DFT results

We ran PBE0-D3(BJ) on r²SCAN+rVV10 geometries on the reaction Se-Se + HBr → Se-Br + H-Se of one molecule with one Se-Se bond in amorphous GeSe2 (at one 2.36 Å bond picked as typical, with the attacked Se bonded to 1 Ge and 1 Se, and the leaving Se to 1 Se and 1 Ge at an angle of 101° to the bond) (remark: a learned potential made the glass) and found that its calculated supercell bandgap at the Γ point prior to insertion of the molecule is 2.36 eV, its calculated E<sub>g</sub>(Γ) of the cell in the reactant complex is 2.35 eV, its calculated transition-state band gap at Γ is 1.98 eV and its calculated Γ-point electronic gap of the cell in the reaction's final state is 2.34 eV. When the reaction S-S + CH3OH → S-OCH3 + H-S of one molecule with one S-S bond in non-crystalline GeS<sub>2</sub> (at one 2.05 Å bond picked as typical, with the attacked S bonded to 1 S and 1 Ge, and the leaving S to 1 S and 1 Ge at an angle of 101° to the bond) is calculated with PBE0-D3(BJ) on r²SCAN+rVV10 geometries (remark: a learned potential made the glass; the highest of 2 saddles), the calculated transition-state band gap at Γ is 2.71 eV. We ran PBE0-D3(BJ) on r²SCAN+rVV10 geometries on the reaction La-O + NH3 → La-NH2 + H-O of one molecule with one La-O bond in non-crystalline La<sub>2</sub>O<sub>3</sub> (at one 2.36 Å bond picked as typical, with the attacked La bonded to 6 O, and the leaving O to 4 La at angles of 100°, 120° and 133° to the bond) (remark: a learned potential made the glass; the attacked bond doesn't fully break; a higher saddle may lie on the way) and found that its calculated transition-state band gap at Γ is 5.48 eV. We ran PBE0-D3(BJ) on r²SCAN+rVV10 geometries on the reaction La-O + HCl → La-Cl + H-O of one molecule with one La-O bond in amorphous LaAlO3 (at one 2.43 Å bond picked as typical, with the attacked La bonded to 8 O, and the leaving O to 4 La at angles of 103°, 105° and 110° to the bond) (remark: a learned potential made the glass; the molecule falls apart with no barrier; the attacked bond doesn't fully break) and found that its calculated Γ-point electronic gap of the cell in the reaction's final state is 5.98 eV. We ran PBE0-D3(BJ) on r²SCAN+rVV10 geometries on the reaction B-C + CH3OH → B-OCH3 + H-C of one molecule with one B-C bond in amorphous SiBCN with 8 at.% H (Si<sub>28</sub>B<sub>24</sub>N<sub>54</sub>C<sub>8</sub>H<sub>10</sub> model) (at one 1.65 Å bond picked for a low transition state, with the attacked B bonded to 2 N and 1 C, and the leaving C to 3 B and 1 Si at angles of 103°, 113° and 117° to the bond) (remark: the glass is a bond-switching model; this glass's gap and easiest reactions may be those of defects) and found that its calculated supercell bandgap at the Γ point prior to insertion of the molecule is 4.09 eV, its calculated E<sub>g</sub>(Γ) of the cell in the reactant complex is 4.52 eV, its calculated transition-state band gap at Γ is 4.46 eV and its calculated Γ-point electronic gap of the cell in the reaction's final state is 4.17 eV. We ran PBE0-D3(BJ) on r²SCAN+rVV10 geometries on the reaction Ge-Se + H2O → Ge-OH + H-Se of one molecule with one Ge-Se bond in non-crystalline GeSe (at one 2.37 Å bond picked as typical, with the attacked Ge bonded to 2 Se and 2 Ge, and the leaving Se to 2 Ge at an angle of 107° to the bond) (remark: a learned potential made the glass) and found that its calculated supercell bandgap at the Γ point prior to insertion of the molecule is 1.92 eV, its calculated E<sub>g</sub>(Γ) of the cell in the reactant complex is 1.82 eV and its calculated Γ-point electronic gap of the cell in the reaction's final state is 1.88 eV. We ran r²SCAN+rVV10 on the reaction In-O + HBr → In-Br + H-O of one molecule with one In-O bond in non-crystalline In<sub>2</sub>O<sub>3</sub> (at one 2.06 Å bond picked for a low transition state, with the attacked In bonded to 5 O, and the leaving O to 3 In at angles of 119° and 122° to the bond) (remark: a learned potential made the glass) and found that its calculated supercell bandgap at the Γ point prior to insertion of the molecule is 1.03 eV. We ran PBE0-D3(BJ) on r²SCAN+rVV10 geometries on the reaction Sn-O + HCl → Sn-Cl + H-O of one molecule with one Sn-O bond in non-crystalline SnO<sub>2</sub> (at one 1.92 Å bond picked for a low transition state, with the attacked Sn bonded to 6 O, and the leaving O to 2 Sn at an angle of 140° to the bond) (remark: a learned potential made the glass) and found that its calculated supercell bandgap at the Γ point prior to insertion of the molecule is 3.02 eV. When the reaction Si-O + HBr → Si-Br + H-O of one molecule with one Si-O bond in non-crystalline HfSiO<sub>4</sub> (at one 1.6 Å bond picked for a low transition state and for a low product, with the attacked Si bonded to 4 O, and the leaving O to 2 Si at an angle of 130° to the bond) is calculated with r²SCAN+rVV10 (remark: a learned potential made the glass), the calculated supercell bandgap at the Γ point prior to insertion of the molecule is 4.79 eV and the calculated E<sub>g</sub>(Γ) of the cell in the reactant complex is 4.80 eV. When the reaction Si-C + HBr → Si-Br + H-C of one molecule with one Si-C bond in amorphous SiOCN with 11 at.% H (Si<sub>40</sub>O<sub>40</sub>N<sub>18</sub>C<sub>10</sub>H<sub>14</sub> model) (at one 2.03 Å bond picked for a low transition state, with the attacked Si bonded to 1 O, 1 N and 2 C, and the leaving C to 4 Si at angles of 99°, 115° and 116° to the bond) is calculated with PBE0-D3(BJ) on r²SCAN+rVV10 geometries (remark: the glass is a bond-switching model), the calculated supercell bandgap at the Γ point prior to insertion of the molecule is 6.04 eV, the calculated E<sub>g</sub>(Γ) of the cell in the reactant complex is 6.04 eV and the calculated Γ-point electronic gap of the cell in the reaction's final state is 5.46 eV. We ran PBE0-D3(BJ) on r²SCAN+rVV10 geometries on the reaction Si-O + H2S → Si-SH + H-O of one molecule with one Si-O bond in organosilica glass (SiCOH) with equimolar CH3 and Si (model composition Si<sub>22</sub>C<sub>22</sub>O<sub>33</sub>H<sub>66</sub>) (at one 1.65 Å bond picked for a low product, with the attacked Si bonded to 3 O and 1 C, and the leaving O to 2 Si at an angle of 128° to the bond) (remark: the glass is a bond-switching model) and found that its calculated supercell bandgap at the Γ point prior to insertion of the molecule is 7.60 eV, its calculated E<sub>g</sub>(Γ) of the cell in the reactant complex is 6.72 eV, its calculated transition-state band gap at Γ is 6.23 eV and its calculated Γ-point electronic gap of the cell in the reaction's final state is 7.17 eV. When the reaction Al-O + HBr → Al-Br + H-O of one molecule with one Al-O bond in non-crystalline Al<sub>2</sub>SiO<sub>5</sub> (at one 1.92 Å bond picked for a low transition state and for a low product, with the attacked Al bonded to 5 O, and the leaving O to 3 Al at angles of 124° and 127° to the bond) is calculated with PBE0-D3(BJ) on r²SCAN+rVV10 geometries (remark: a learned potential made the glass), the calculated supercell bandgap at the Γ point prior to insertion of the molecule is 6.62 eV, the calculated E<sub>g</sub>(Γ) of the cell in the reactant complex is 6.32 eV, the calculated transition-state band gap at Γ is 6.48 eV and the calculated Γ-point electronic gap of the cell in the reaction's final state is 5.94 eV. We ran PBE0-D3(BJ) on r²SCAN+rVV10 geometries on the reaction Si-O + H2 → Si-H + H-O of one molecule with one Si-O bond in non-crystalline Zn<sub>2</sub>SiO<sub>4</sub> (at one 1.6 Å bond picked as typical, with the attacked Si bonded to 4 O, and the leaving O to 1 Si and 2 Zn at angles of 96° and 149° to the bond) (remark: a learned potential made the glass) and found that its calculated supercell bandgap at the Γ point prior to insertion of the molecule is 4.85 eV and its calculated E<sub>g</sub>(Γ) of the cell in the reactant complex is 4.90 eV. When the reaction Al-O + H2 → Al-H + H-O of one molecule with one Al-O bond in non-crystalline HfAl<sub>2</sub>O<sub>5</sub> (at one 1.73 Å bond picked for a low product, with the attacked Al bonded to 4 O, and the leaving O to 3 Al at angles of 116° and 125° to the bond) is calculated with PBE0-D3(BJ) on r²SCAN+rVV10 geometries (remark: a learned potential made the glass), the calculated supercell bandgap at the Γ point prior to insertion of the molecule is 6.58 eV and the calculated E<sub>g</sub>(Γ) of the cell in the reactant complex is 6.66 eV.